Simulation summary

Ti₆Ir₇Al₁₆ (Fm3̄m, cubic)
functional: r2SCAN meta-GGA
Ti 3d partial density of states at the Fermi level per eV per Ti atom: 1.35
Ir 5d partial density of states at the Fermi level per eV per Ir atom: 0.39
Al 3p partial density of states at the Fermi level per eV per Al atom: 0.28

Mn₄Ni₁₅Si (P4/mmm, tetragonal)
functional: r2SCAN meta-GGA
Mn 3d partial density of states at the Fermi level per eV per Mn atom: 0.16
Ni 3d partial density of states at the Fermi level per eV per Ni atom: 0.46
Si 3p partial density of states at the Fermi level per eV per Si atom: 0.20

RhPt₄B₃ (Cc, monoclinic)
functional: r2SCAN meta-GGA
Rh 4d partial density of states at the Fermi level per eV per Rh atom: 0.56
Pt 5d partial density of states at the Fermi level per eV per Pt atom: 0.20
B 2p partial density of states at the Fermi level per eV per B atom: 0.19

Mg2WIr5B2 (P4/mbm)
functional: r2SCAN meta-GGA
W 5d partial density of states at the Fermi level per eV per W atom: 0.55
Ir 5d partial density of states at the Fermi level per eV per Ir atom: 0.16
B 2p partial density of states at the Fermi level per eV per B atom: 0.054